According to PBE, tetragonal NbWCrSi$_{6}$ (niobium tungsten chromium silicide) (I4mm) has a density of 6.803 g/cm³, a mean distance to the nearest neighbour of 2.549 Å, a lattice constant a of 3.201 Å, a lattice constant c of 23.68 Å and a mean distance from the Cr site to its 10 nearest neighbours of 2.560 Å.
According to PBE, tetragonal InLiO (indium lithium oxide) (P4/mmm) has a density of 5.508 g/cm³, a mean distance to the nearest neighbour of 2.182 Å, a lattice constant a of 3.029 Å, a lattice constant c of 4.525 Å and a mean distance from the Li site to its 2 nearest neighbours of 2.142 Å.
When Ta (Im-3m) is measured, the density is 16.6 g/cm³ (bulk) and a = 3.3 Å (bcc, 298 K). At the PBE level, body-centered cubic tantalum metal shows a density of 16.43 g/cm³, a mean distance to the nearest neighbour of 2.875 Å, a lattice constant a of 3.319 Å and a mean distance from the Ta site to its 8 nearest neighbours of 2.875 Å.
At the r2SCAN level, orthorhombic ordered CdS$_{0.5}$Se$_{0.5}$ (Pmc2$_{1}$) shows a density of 5.135 g/cm³ and a mean distance to the nearest neighbour of 2.577 Å.
At the PBEsol level, cubic Cu-Mg compound CuMg (Pm$\bar{3}$m) shows a density of 4.874 g/cm³, a mean distance to the nearest neighbour of 2.689 Å, a lattice constant a of 3.105 Å and a mean distance from the Mg site to its 8 nearest neighbours of 2.689 Å.
According to r2SCAN, orthorhombic Li$_{2}$S$_{3}$ (dilithium trisulfide) (Cmc2$_{1}$) has a density of 1.935 g/cm³, a mean distance to the nearest neighbour of 2.251 Å, a lattice constant a of 6.602 Å, a lattice constant c of 7.264 Å and a mean distance from the Li site to its first shell of neighbours of 2.848 Å.
At the PBE level, orthorhombic C1 N4 Ta1 Ti4 (Imm2) shows a density of 7.346 g/cm³, a mean distance to the nearest neighbour of 2.135 Å, a lattice constant a of 3.041 Å, a lattice constant b of 4.296 Å, a lattice constant c of 15.24 Å and a mean distance from the Ta site to its 6 nearest neighbours of 2.163 Å.
According to r2SCAN, monoclinic TaNb$_{2}$C$_{3}$ (tantalum niobium carbide) (C2/m) (ordered C2/m structure with 50% unlike-atom pairs) has a density of 9.965 g/cm³, a mean distance to the nearest neighbour of 2.234 Å, a lattice constant a of 11.98 Å, a lattice constant b of 3.107 Å, a lattice constant c of 7.588 Å and a β of the conventional cell of 108.1 °.